Simulation summary

Q: What does RPBE give for P in place of Ni at the NiAl(110) / TaN(0001) (WC-type, Ta-terminated) coincidence interface (solute coverage 1 atom per 1.51 nm², 13:20 coincidence cell, 16.1° rotation, TaN strained 1.5% and -0.6%) (remark: the same calculation in r2SCAN missed its lab check; an idealized interface, with no sites tried inside the TaN; the conductor would break within itself first)?
A: The Rice-Wang change in the work of separation per solute atom (negative if embrittling) (solute on the TaN fracture surface) is -1.61 eV.

Task: estimate the harmonic transition-state theory on RPBE//rev-vdW-DF2 result for the Mo(CH2CHCH2)4 + H → Mo(CH2CHCH2)3 + CH3CHCH2 reaction with all species adsorbed on Mo(110) (remark: a lower path, on which other bonds change too, may exist; only an estimate, as no saddle converged; further bonds break past the saddle).
Answer: log10 of the forward rate constant in s⁻¹ (200 °C, per site at unit coverages) -1.0, log10 of the forward rate constant in s⁻¹ (300 °C, per site at unit coverages) 1.7, log10 of the forward rate constant in s⁻¹ (400 °C, per site at unit coverages) 3.6 and log10 of the backward rate constant in s⁻¹ (300 °C, per site at unit coverages) -24.4

Task: estimate the rev-vdW-DF2//r²SCAN+rVV10 result for the etch step *In + *OH + HCl(g) → *In-Cl + H2O(g) (HCl turning OH into H2O, with its Cl going to In; once the site has reacted with 1 HCl) on bare amorphous InGaZnO4 (1.16 nm² cell) (remark: not checked against measurements; one patch of a glass that a learned potential made; the reference surface relaxed to a lower form).
Answer: activation barrier (from the adsorbed state) 0.37 eV and transition-state energy (relative to the separated reactants) -0.23 eV

Task: estimate the r²SCAN-D4//ωB97X-D3(BJ) result for gaseous Rh(allyl)2 (name: bis(allyl)rhodium) (remark: not checked against measurements).
Answer: vertical ionization energy 7.24 eV, adiabatic ionization energy 6.34 eV, vertical electron affinity 1.11 eV, adiabatic electron affinity 1.43 eV and anion vertical detachment energy 1.58 eV

Q: What does harmonic transition-state theory on RPBE//rev-vdW-DF2 give for C–H bond cleavage of C5H6* to C5H5* and H* over Si-terminated TaSi2(10-12) (remark: a much lower path may exist)?
A: The log10 of the forward rate constant in s⁻¹ (200 °C) is 4.7, the log10 of the forward rate constant in s⁻¹ (300 °C) is 6.3, the log10 of the forward rate constant in s⁻¹ (400 °C) is 7.5, the log10 of the backward rate constant in s⁻¹ (300 °C, per site at unit coverages) is 5.0 and the log10 of the reaction probability per collision from the gas (300 °C) is -11.2.

Q: What does LAK on r²SCAN geometries give for a Ga atom (with a share of the trapped electrons; neighbours O at 1.86, 1.90 and 1.99 Å; nearest metal In at 2.55 Å; 1.61 Å from the defect) at an O vacancy (charge 0; the missing O was bonded to 1 In and 2 Ga; nearest metals Ga at 1.6 Å, In at 2.2 Å, Ga at 3.1 Å, Ga at 3.7 Å and In at 3.8 Å) in amorphous In-Ga mixed oxide with a molar In-to-Ga ratio of 1:1 (remark: such values missed their lab check; a learned potential made the glass)?
A: The quadrupole coupling C_Q of ⁷¹Ga is -25.1 MHz and the field-gradient asymmetry η is 0.53.

Task: estimate the RPBE//r²SCAN+rVV10 result for the etch step (*Ge)2(*GeH)GeF + HCl(g) → (*Ge)2GeClF + *GeH2 (HCl breaking the Ge-Ge dimer bond) on Ge(100)-(2×1), with one H on each dimer atom (1.28 nm² cell) (remark: not checked against measurements).
Answer: adsorption energy before reaction (negative if bound) -0.03 eV and reaction energy (from the separated reactants to the product) -0.18 eV

Task: estimate the rev-vdW-DF2 result for O adlayer on the Al-terminated Al3Ta(110) surface (1.4 nm² surface supercell).
Answer: work function (0.7 per nm²) 4.03 eV and mean Bader charge per adsorbate (0.7 per nm²) -1.63 e

Q: What does DFT (r2SCAN) give for a germanium–gallium defect pair (Ge_{Si}–Ga_{Si}) in α-quartz silicon(IV) oxide in No. 154 (charge state -1)?
A: The Bader charge of Si (one atom 4.5 Å from the defect's centre) is 3.25 e.

Task: estimate the HISS result for interstitial oxygen in amorphous indium zinc oxide (In:Zn = 1:1) (local structure when q = 0: peroxide unit, one O bound to Zn/In at 2.02/2.24 Å, the other to In/In at 2.19/2.32 Å) (remark: a learned potential made the glass; not checked against measurements, and a related check on crystals missed; one site in one model; includes a lasting rearrangement of the glass).
Answer: transition level below conduction band (0/-2) 0.83 eV and transition level above valence band (0/-2) 1.92 eV

Q: What does r²SCAN+rVV10 give for Mg adatom on a free-standing 1T-PtSe2 monolayer with a nearest-neighbour Se divacancy across the layer, one vacancy in the top and one in the bottom face (at its adsorption site)?
A: The Bader charge of Mg is 1.62 e, the Hirshfeld moment of Mg is 0.00 μB, the net spin moment is 0 μB, the shortest Mg-Pt distance is 2.49 Å and the shortest Mg-Se distance is 2.54 Å.

Q: What does RPBE give for orthorhombic Nb2B3 in No. 63 (remark: not checked against measurements)?
A: The ballistic conductance per area (across the (111) plane) is 0.721 ×10¹⁵ S/m² and the ballistic conductance per area (mean over all planes) is 0.688 ×10¹⁵ S/m².

Q: What does r²SCAN+rVV10 with HSE06 band edges give for sodium incorporated on the tungsten sublattice (Na_{W}) in 2H-tungsten(IV) sulfide in No. 194 (chemical potentials referenced to the elemental phases) (remark: not checked against measurements)?
A: The formation energy with Fermi level in mid gap is 4.54 eV and the most stable charge with Fermi level in mid gap is -1 e.

Task: estimate the transition-state theory on rev-vdW-DF2//r²SCAN+rVV10 result for the reaction N2H4 → NHNH2* + H* (dissociative adsorption) on clean iridium (111) surface (surface cell area 1.02 nm²) (remark: r2SCAN+rVV10 missed its lab check on barriers).
Answer: log10 of the rate constant of crossing the barrier in s⁻¹ (from the adsorbed state, 100 °C) 5.6, log10 of the rate constant of crossing the barrier in s⁻¹ (from the adsorbed state, 200 °C) 7.1, log10 of the rate constant of crossing the barrier in s⁻¹ (from the adsorbed state, 300 °C) 8.1 and log10 of the rate constant of crossing the barrier in s⁻¹ (from the adsorbed state, 400 °C) 8.8

Q: What does r²SCAN-D4//ωB97X-D3(BJ) give for the gas-phase dissociative ionization e⁻ + MoEt → Mo + C2H5⁺ + 2 e⁻ (remark: not checked against measurements)?
A: The thermochemical threshold energy at 0 K is 10.02 eV.

Task: estimate the RPBE on r²SCAN geometries result for Na migration by the vacancy mechanism in TiN in Fm-3m (on Ti's site, paired with a vacancy of Ti) (remark: not checked against measurements; activation energies built on it missed their lab check).
Answer: migration barrier (in all three dimensions) 3.49 eV and top of the highest hop in which the guest moves (above the lowest guest-vacancy pair) 2.27 eV

Q: What does HISS give for fluorine incorporated in place of oxygen in an amorphous oxide of In, Ga and Zn in the atomic ratio 4:2:3 (remark: a learned potential made the glass; not checked against measurements; the sites that gave a value needn't be typical)?
A: The standard deviation over sites of the reaction energy of filling the O vacancy (from ½F2, charge +2 when empty and +1 when filled, Fermi level at the conduction band minimum) is 0.41 eV.

Q: What does RPBE//rev-vdW-DF2 give for the reaction Ru(CH3C(CH)CHC(CH2)CH3)(EtCp)* → Ru(EtCp)* + CH3C(CH)CHC(CH2)CH3* on Ru(0001) (remark: this method puts whole depositions too far uphill)?
A: The reaction energy (each species adsorbed separately) is -0.49 eV.

Q: What does r²SCAN+rVV10 give for the reaction O-H* + Ru(EtCp)2 → O-Ru(EtCp)* + EtCpH (Ru(EtCp)2 = bis(ethylcyclopentadienyl)ruthenium) at a full inhibitor layer of (dimethylamino)trimethylsilane (bound by SiMe3(NMe2) + H* → SiC3H9* + C2H7N; 3.9 per nm²), less one molecule per cell, on a-Ta2O5 with an OH site density of 4.7 sites/nm² (1.27 nm² surface unit cell) (remark: one patch of a glass that a learned potential made; the slab has a lower form)?
A: The Bader charge of the reacting O atom at the transition state is -1.13 e, the Bader charge of the reacting H atom at the transition state is 0.10 e, the Bader charge of the reacting Ru atom at the transition state is 0.79 e and the Bader charge of the reacting C atom at the transition state is -0.01 e.

Q: What does PBE0-D3(BJ)//ωB97X-D3(BJ) give for the gas-phase dissociative electron attachment e⁻ + Te(SiH3)Cl → TeCl⁻ + SiH3 (remark: not checked against measurements)?
A: The thermochemical threshold energy at 0 K is 0.24 eV.

Task: estimate the ωB97X-D3(BJ) result for the gas-phase oxidative addition Rh(MeCp) + H2 → RhH2(MeCp).
Answer: H-H distance (broken bond, in the product) 1.84 Å, H-H Mayer bond order (broken bond, in the product) 0.05, Rh-H distance (new bond in the product) 1.56 Å, Rh-H Mayer bond order (new bond in the product) 0.89 and Hirshfeld charge on the Rh in the product 0.24 e

Q: What does DD-r²SCAN give for In on Zn's site in wurtzite ZnO in P63mc (in its lowest form at each charge) (remark: not checked against measurements)?
A: The relaxation volume (charge +1, Fermi level at the valence band top) is 8.4 Å³, the relaxation volume (charge +1, Fermi level at the conduction band bottom) is 10.9 Å³, the slope of the formation energy with tensile biaxial strain in the (001) plane (charge +1, Fermi level at the valence band top) is -110 meV/% and the slope of the formation energy with tensile strain under uniaxial stress along [100] (charge +1, Fermi level at the valence band top) is -30 meV/%.

Q: What does CCSD(T)//PBE0-D3(BJ) give for the gas-phase reaction RhCl(CO)2 → RhCl(CO) + CO (remark: not checked against measurements; spin-orbit coupling is treated only roughly)?
A: The reaction enthalpy at 298 K is 195.4 kJ/mol.

Q: What does HSE06-D3(BJ)//r²SCAN+rVV10 give for the reaction N-H* + Hf(NEtMe)4 → N-Hf(NEtMe)3* + HNEtMe (Hf(NEtMe)4 = tetrakis(ethylmethylamido)hafnium) on amorphous Si3N4, surface groups: 4.3 NH2/nm² + 4.3 NH/nm² (2.33 nm² surface unit cell) (remark: r2SCAN+rVV10 missed its lab check on barriers; its edge-sharing tetrahedra may be unusually reactive; one patch of a glass that a learned potential made; the slab has a lower form)?
A: The activation barrier (from the adsorbed state) is 0.46 eV and the transition-state energy (relative to the separated reactants) is -0.90 eV.

Task: estimate the ωB97M-V//ωB97X-D3(BJ) result for gaseous Ir(CO)2 (name: dicarbonyliridium) (remark: a ground state's spin is unsure; the ion may have a lower form).
Answer: change in the cation's energy on relaxing from the neutral's geometry -0.21 eV

Task: estimate the transition-state theory on ωB97M-V//r²SCAN+rVV10 with a CCSD(T) cluster correction result for the etch step (*Si)GeF3 + HF(g) → *SiH + GeF4(g) (HF breaking the last Ge-Si back bond; once the site has reacted with 2 F2; Ge in place of the reacting Si atom) on Si(100)-(2×1) slab fully F-capped at the dimers, one F per dimer atom (surface unit cell of 1.18 nm²) (remark: r2SCAN+rVV10 missed its lab check on barriers).
Answer: log10 of the rate of crossing the barrier in s⁻¹ (from the gas at 1 Torr, per free site, 25 °C) -31.7, log10 of the rate of crossing the barrier in s⁻¹ (from the gas at 1 Torr, per free site, 250 °C) -16.9, log10 of the rate of crossing the barrier in s⁻¹ (from the gas at 1 Torr, per free site, 600 °C) -8.9, log10 of the rate constant of crossing the barrier in s⁻¹ (from the adsorbed state, 25 °C) -26.7, log10 of the rate constant of crossing the barrier in s⁻¹ (from the adsorbed state, 250 °C) -9.9 and log10 of the rate constant of crossing the barrier in s⁻¹ (from the adsorbed state, 600 °C) -0.9

Q: What does DD-PBE0 on HSE06 geometries give for a nitrogen–nitrogen defect pair (N_{i}–N_{i}) in monoclinic hafnium dioxide in No. 14 (charge -1, spin 1/2, about Ci symmetry, nucleus: O with 4 Hf at 2.15 to 2.26 Å, 4.54 Å from the atom with the most spin, mean of 2 alike)?
A: The isotropic ¹⁷O hyperfine coupling a is -2.57 MHz, the axial ¹⁷O hyperfine coupling b (A∥ = a + 2b) is -0.52 MHz, the quadrupole coupling eQVzz/h of ¹⁷O is -0.83 MHz and the net spin on the atom (in its Voronoi cell) is 0.003 electrons.

Task: estimate the DFT (r2SCAN) result for C on O's site next to Ga on Al's site in α-Al2O3 in R-3c (charge -2, C1 symmetry, atom: the defect's C, with 1 Ga and 4 Al as neighbours) (remark: the structure may be metastable in r2SCAN).
Answer: single-atom (Einstein) wavenumber (stiffest axis, with all other atoms held) 946 cm-1, single-atom (Einstein) wavenumber (middle axis, with all other atoms held) 838 cm-1 and single-atom (Einstein) wavenumber (softest axis, with all other atoms held) 730 cm-1

Q: What does HSE06-D3(BJ)//r²SCAN+rVV10 give for the reaction GeH4(g) + Cl* → H* + GeH3Cl(g) (exchange with a surface group; the two bonds swap partners) at a surface Si atom on Cl-terminated Si0.75Ge0.25(001)-(2×1) at the in-plane lattice parameter of Si (−1.0% strain) (surface cell area 2.36 nm²) (remark: not checked against measurements; one random arrangement of the alloy)?
A: The adsorption energy before reaction (negative if bound) is -0.17 eV, the reaction energy (from the separated reactants to the separated products) is 0.27 eV, the reaction energy (from the separated reactants to the adsorbed products, before desorption) is 0.13 eV and the desorption energy of the gaseous product is 0.14 eV.

Q: What does LAK on r²SCAN geometries give for an O atom (bonded to 2 Ga and 1 Zn; 3.76 Å from the defect) at interstitial H (charge -1; as a hydroxyl; nearest metals Ga at 2.5 Å, Ga at 2.5 Å, Zn at 2.6 Å, Zn at 2.7 Å and Ga at 3.1 Å) in amorphous Ga-Zn mixed oxide with a molar Ga-to-Zn ratio of 2:1 (remark: such values missed their lab check; a learned potential made the glass; metals trap two of the electrons, and in HSE06 such forms are almost never as stable as charge +1; includes a lasting rearrangement of the glass)?
A: The quadrupole coupling C_Q of ¹⁷O is -3.60 MHz.

Q: What does transition-state theory on r²SCAN+rVV10 give for one H2O molecule in Si44N62H26 model of a-SiN:H with 20% hydrogen content (remark: not checked against measurements; the glass is a bond-switching model; may hold only below about 10^1 Pa; for the intact gas, which may also react with the glass; may be too low, as a cell with no path isn't counted; uncertain by an order of magnitude or more; a real film may be far more permeable; in some cells the gas reacts beyond the saddle)?
A: The log10 of the permeability in mol/(m s Pa) (dilute gas, 25 °C, median over 4 cells) is -38.5.

Q: What does r²SCAN with spin–orbit coupling + Boltzmann transport with a constant mean free path give for C11b Zr2Pd (at the r2SCAN equilibrium geometry) (remark: the same calculation in r2SCAN missed its lab check)?
A: The apparent carrier density from the size of the mean Hall coefficient at 295 K is 4.57 ×10²² cm⁻³ and the Hall mobility at 295 K per nm of mean free path is 1.07 cm²/(V s).